The reaction O-H* + RuCp2 → O-Ru(C5H5)* + CpH (RuCp2 = bis(cyclopentadienyl)ruthenium) on amorphous SiO2 with 4.1 OH/nm² (at a gas pressure of 10 Pa, in a 1.45 nm² simulation cell) was studied in transition-state theory on r2SCAN+rVV10 (remark: this method missed its lab check on sticking probabilities; one patch of a glass that a learned potential made; the adsorbed and transition states count from slightly different forms of the surface; the reference surface relaxed to a lower form; the slab has a lower form), where its Arrhenius activation energy of the reaction from the adsorbed state (250 °C) equals 1.55 eV, its log10 of the prefactor of the reaction from the adsorbed state in s⁻¹ (250 °C) equals 11.9 and its log10 of the rate constant of the reaction from the adsorbed state in s⁻¹ (250 °C) equals -3.1.
Within transition-state theory on HSE06-D3(BJ)//r2SCAN+rVV10, the reaction O-H* + Hf(OiPr)4 → O-Hf(OiPr)3* + iPrOH (Hf(OiPr)4 = tetraisopropoxohafnium) on β-Si3N4(0001) surface with OH and NH densities of 6.0 and 6.0 nm⁻², respectively (at a gas pressure of 10 Pa, in a 1.50 nm² simulation cell) (remark: r2SCAN+rVV10 missed its lab check on sticking probabilities; the slab has a lower form) is found to have a Arrhenius activation energy of the reaction from the adsorbed state (250 °C) of 0.33 eV, a log10 of the rate constant of the reaction from the adsorbed state in s⁻¹ (250 °C) of 9.6, a log10 of the reverse rate constant in s⁻¹ (250 °C) of 10.3 and a log10 of the reaction probability per collision (250 °C) of 0.0.